Computed values

Task: estimate the HSE06-D3(BJ) on r2SCAN+rVV10 geometries result for one He atom on free-standing graphene with a divacancy whose 4 rim atoms are replaced by N (remark: r2SCAN+rVV10 missed its lab check on the few such cases measured; partly strain, at r2SCAN+rVV10's lattice constant).
Answer: transition-state energy E_TS for crossing the membrane, relative to the free gas 1.70 eV and activation barrier E_a for the physisorbed species to penetrate the sheet 1.72 eV

Task: estimate the ωB97X-D3(BJ) result for gaseous Al(hfac)(CH3)2 (hfac: hexafluoroacetylacetonate).
Answer: dipole moment 1.15 D

Task: estimate the r2SCAN+rVV10 result for O vacancy near the amorphous Al2O3/amorphous In3GaZn2O8 interface (2.6 Å into the amorphous In3GaZn2O8 from interface 1, total charge 0, reaction: the O vacancy + H2 → 2 H on its cations) (remark: one path at one site in one model; the reactants have a lower arrangement; not checked against measurements).
Answer: forward reaction barrier 0.15 eV and E_FS − E_IS -0.74 eV

Q: What does dielectric-dependent range-separated hybrid r2SCAN give for freestanding 1T-ZrSe2 monolayer with one Ti adatom (remark: such values missed their lab check)?
A: The acceptor level (0/-) above E_v is 1.44 eV, the acceptor level (0/-) below E_c is 0.38 eV and the charge-state transition energy E(0/-1) on the absolute vacuum scale is -5.05 eV.

Q: What does HSE06 hybrid DFT give for a Cl_Se center in ordered GeSe0.75S0.25 in P-1 (chemically ordered alloy, 2i site, 3 Ge neighbors, mean bond length 2.56 Å) (remark: this method missed its lab check)?
A: The transition level (+/-) above E_v is 1.27 eV and the transition level (+/-) below E_c is 0.19 eV.

Q: What does B3LYP-D4/C-PCM give for Ge–Ge bond rupture on H₂O attack in aqueous medium (germanium represented by the cluster GeH(GeH3)2–GeH3) (microsolvated by 3 additional waters, in pure water, direct adduct-free channel) (remark: this method missed its lab check; rough, as its top isn't a saddle; ωB97M-V's barriers for Ge and SiGe are far above those from measured etch rates)?
A: The free energy rise between the two structures that determine the ωB97M-V barrier (25 °C) is 184.0 kJ/mol.

Q: What does r2SCAN ΔSCF on r2SCAN+rVV10 geometries give for a surface Si atom (bonded to Cl and Si, and to 2 F of the adsorbate; 0.1 Å above the adsorbate-free surface's top heavy atom) beside reacted ClF3 (split into Cl (on Si) and 3 × F (on Si)) on Si(100)-(2×1), with one Cl on each dimer atom (coverage 0.85 per nm²) (remark: other products may be lower)?
A: The Si 2p3/2 BE (vs. E_vac of the adsorbate-free surface, one-point calibration to experiment) is 108.19 eV, the XPS chemical shift of Si 2p3/2 from the substrate component is 3.26 eV, the initial-state part of BE(Si 2p3/2) − BE(substrate Si 2p3/2) is 1.71 eV and the final-state contribution to the Si 2p3/2 core-level shift relative to the substrate peak is 1.55 eV.

Task: estimate the optB88-vdW//rev-vdW-DF2 result for the reaction MoBr4* → MoBr3* + Br* on Si-terminated tetragonal MoSi2(112) (remark: the same calculation in rev-vdW-DF2 missed its lab check; it probably has a faster way to split).
Answer: transition-state energy relative to the adsorbed reactant 0.04 eV and E_TS − E(gas-phase reactant) -2.93 eV

Task: estimate the r2SCAN+rVV10 result for acetylacetone (enol) adsorbed on fluorinated rutile TiO2(110), with 5.2 terminal F and 5.2 bridging F per nm² (intact molecule, surface coverage 0.87 nm^-2) (remark: the gap nearly closes, so it's sensitive to the cell and method; the surface is metastable, as it has a lower form).
Answer: smallest interatomic distance between non-bonded adsorbate C and surface F atoms 2.87 angstrom

Task: estimate the HSE06 hybrid DFT result for Mg-doped monoclinic Hf0.5Zr0.5O2 (P21/c) with 3.12% of cation sites doped, charge-compensating O vacancies on 1.56% of O sites and uncompensated O vacancies on a further 3.12% (zero external stress, random alloy modelled by one Zr16Hf15MgO61 SQS) (remark: not checked against measurements).
Answer: smallest of the three pseudocubic lattice parameters 5.133 angstrom, intermediate edge length of the pseudocubic cell 5.172 angstrom and longest pseudocubic lattice parameter 5.303 angstrom

Q: What does scalar-relativistic Hartree-Fock give for an isolated pair of neutral Cl and Zn atoms (lowest electronic state found, classical scattering by the repulsive part of the potential, by centre-of-mass energy) (remark: not checked against measurements)?
A: The elastic momentum-transfer cross section Q_m at 100 eV is 3.23 Å², the elastic momentum-transfer cross section Q_m at 300 eV is 1.88 Å², the elastic momentum-transfer cross section Q_m at 1000 eV is 0.987 Å² and the elastic momentum-transfer cross section Q_m at 3000 eV is 0.471 Å².

Q: What does r2SCAN ΔSCF on r2SCAN+rVV10 geometries give for an In atom (bonded to 2 C and N, and to O of the surface) of intact adsorbed (3-dimethylaminopropyl)dimethylindium on pristine am-InGaZnO4 surface (adsorbate coverage of 0.86 per nm²) (remark: its lab check passed, but had no case like this; one small patch, and a learned potential made the glass; partly dissociated, with a bond stretched by over 18%; at best metastable, as a reacted form is lower)?
A: The XPS chemical shift of In 3d5/2 from the substrate component is 0.42 eV, the initial-state part of BE(In 3d5/2) − BE(substrate In 3d5/2) is 0.33 eV and the final-state contribution to the In 3d5/2 core-level shift relative to the substrate peak is 0.09 eV.